{"formula": "β-silicon nitride", "case": "O atom occupying a N lattice site complexed with a B atom occupying a Si lattice site, charge -1, spin 1/2, on the N site with 3 Si at a mean 1.74 Å, about C1 symmetry, nucleus: Si with 4 N at 1.72 to 1.76 Å, 3.1 Å from the atom with the most spin", "xc": "HSE", "remark": "this charge is never the stable one", "N↑ − N↓ in the atom's Voronoi cell [electrons]": 0.025, "spin-up minus spin-down s occupation in the atom's PAW sphere [electrons]": 0.009, "spin-up minus spin-down p occupation in the atom's PAW sphere [electrons]": 0.010, "atomic d spin population ρd (PAW sphere) [electrons]": 0.002}
{"formula": "diamond cubic silicon", "sg": "Fd-3m, cubic", "case": "Os interstitial, charge -1, spin 1/2, about D2d symmetry, nucleus: Si with 4 Si at 2.35 to 2.36 Å, 4.49 Å from the atom with the most spin, mean of 8 alike", "xc": "r²SCAN on HSE06 geometries", "N↑ − N↓ in the atom's Voronoi cell [electrons]": 0.011}
{"formula": "monoclinic hafnium oxide", "sg": "P21/c, monoclinic", "case": "Si atom occupying a Hf lattice site complexed with a N atom occupying an O lattice site, charge 0, spin 1/2, on the O site with 4 Hf at a mean 2.20 Å, about C1 symmetry, nucleus: Hf with 6 O at 2.03 to 2.23 Å and 1 N at 2.44 Å, 2.44 Å from the atom with the most spin", "xc": "r²SCAN on HSE06 geometries", "remark": "this charge is never the stable one", "N↑ − N↓ in the atom's Voronoi cell [electrons]": 0.004}
{"formula": "α-quartz silica", "case": "Ge atom occupying a Si lattice site complexed with a C atom occupying an O lattice site, charge -1, spin 1/2, about C1 symmetry, nucleus: C with 1 Si at 1.76 Å and 1 Ge at 1.82 Å, part of the defect and with the most spin", "xc": "r²SCAN on HSE06 geometries", "N↑ − N↓ in the atom's Voronoi cell [electrons]": 0.818}
{"formula": "4H-silicon carbide", "case": "Zn atom occupying a Si lattice site, 4H polytype, charge -1, spin 1/2, on the hexagonal site of Si, about Cs symmetry, nucleus: Si with 4 C at 1.86 to 1.90 Å, 1.86 Å from the atom with the most spin, mean of 2 alike", "xc": "HSE", "N↑ − N↓ in the atom's Voronoi cell [electrons]": 0.005, "spin-up minus spin-down s occupation in the atom's PAW sphere [electrons]": -0.003, "spin-up minus spin-down p occupation in the atom's PAW sphere [electrons]": -0.005, "atomic d spin population ρd (PAW sphere) [electrons]": 0.009}